Computed values

When the (101) surface of BeGa2Si2O8 (space group I41/acd) is calculated with r2SCAN, the surface energy γ is 1.65 J/m^2. When a (110)-oriented surface of C$_{2}$O$_{7}$S (space group P2$_{1}$) is calculated with r²SCAN+rVV10, the surface energy γ is 0.13 J/m^2. When a (001)-oriented surface of PbBa$_{2}$Ge$_{2}$O$_{7}$ (space group P$\bar{1}$) is calculated with r²SCAN+rVV10, the surface energy γ is 0.51 J/m^2. We ran r2SCAN on the (110) surface of K2TaNbO6 (space group P4mm) and found that its surface energy γ is 1.17 J/m^2. We ran r2SCAN on a (211)-oriented surface of Al$_{2}$Zr (space group Fd$\bar{3}$m) and found that its surface energy γ is 1.77 J/m^2. We ran r2SCAN on the (221) surface of Sn5O6 (space group P-1) and found that its surface energy γ is 0.50 J/m^2. We ran r2SCAN on a (001)-oriented surface of Co$_{2}$Ge (space group Pnma) and found that its surface energy γ is 1.52 J/m^2. When a (100)-oriented surface of Sn$_{11}$HfCa$_{18}$O$_{42}$ (space group P1) is calculated with r2SCAN, the surface energy γ is 0.97 J/m^2. When a (311)-oriented surface of Ni$_{2}$SiO$_{4}$ (space group Fd$\bar{3}$m) is calculated with r²SCAN+U, the surface energy γ is 1.96 J/m^2. When a (10$\bar{1}$0)-oriented surface of Ir$_{2}$NiO$_{6}$ (space group P321) is calculated with r2SCAN, the surface energy γ is 1.63 J/m^2. We ran r2SCAN on the (10-12) surface of MgCrO4 (space group P3121) (no spin) and found that its surface energy γ is 0.48 J/m^2. We ran r2SCAN on a (100)-oriented surface of BiBa$_{3}$N (space group Pm$\bar{3}$m) (remark: may be polar) and found that its surface energy γ is 0.59 J/m^2.